Computed values

Crystal & Space group & Functional & Remark & net magnetization [μB per atom] \\
\hline
K3Nb3V2O14 & P-3m1 & r2SCAN & - & 0.0 \\
Eu$_{5}$Nb$_{4}$O$_{16}$(AsO$_{4}$) & I4$_{1}$/a & r2SCAN & the magnetic order is undecided & 0.0 \\
ZrOS & R-3m & r2SCAN+D4 & - & 0.0 \\
VO$_{2}$Cl & Ima2 & r2SCAN+U & - & 0.0 \\
ZnIn2Te2Se2 & C2 & r2SCAN & - & 0.0 \\
HfMoSn$_{4}$ & F222 & r2SCAN & - & 0.0 \\
Zr2Cu & P6222 & r2SCAN & the magnetic order is undecided & 0.1 \\
Sc9Pt4Ge & P63/mmc & r2SCAN & - & 0.0 \\
KSnSb & P6$_{3}$mc & rev-vdW-DF2 & - & 0.0 \\
TiTaWO6 & P1 & r2SCAN+U & - & 0.0 \\
LiMnGaF$_{7}$ & P-1 & r2SCAN+U & - & 0.0 \\
Na$_{4}$AuTlSn$_{3}$ & Cc & PBE & - & 0.0 \\
MnCo3P2 & Pmn21 & PBE & - & 0.7 \\
NaSi2O4(OH) & P21 & r2SCAN+rVV10 & - & 0.0 \\
AgSrTeF & P4/nmm & r2SCAN+rVV10 & - & 0.0 \\
Rb2HgF4 & I4/mmm & r2SCAN+rVV10 & - & 0.0 \\
β-tin-type InSb & - & r2SCAN & - & 0.0 \\
C$_{2}$PN$_{3}$Cl$_{4}$ & Cmcm & r2SCAN+D4 & - & 0.0 \\
Zr$_{2}$CH & P3m1 & PBE & - & 0.1 \\
CsPb$_{2}$F$_{5}$ & P-3m1 & HSE06 & - & 0.0 \\
Fe$_{7}$O$_{8}$ & P-1 & r2SCAN+U & - & 0.4 \\
Mn$_{11}$O$_{16}$ & P2 & r2SCAN+U & - & 0.9 \\
CsTh$_{2}$Se$_{6}$ & Immm & r2SCAN+rVV10 & - & 0.0 \\
NaErTe$_{2}$ & R-3m & optB86b-vdW & 4f moments left out & 0.0 \\
MgBe$_{4}$CdAs$_{4}$ & R-3m & HSE06 & - & 0.0 \\
CaMn$_{2}$O$_{4}$ & Fddd & r2SCAN+U & - & 0.0 \\
Ce$_{2}$Pt & Pnma & r2SCAN & - & 0.8 \\
LuTaO$_{4}$ & P4/nbm & r2SCANh & - & 0.0 \\
Sr$_{2}$YTaO$_{6}$ & I4/m & r2SCAN & - & 0.0 \\
CuMnF$_{6}$ & P-1 & r2SCAN+U & the magnetic order is undecided & 0.0 \\
VMnNi6 & Fm-3m & r2SCAN+rVV10 & - & 0.6 \\
CaCd$_{2}$P$_{2}$ & P-3m1 & HSEsol & - & 0.0 \\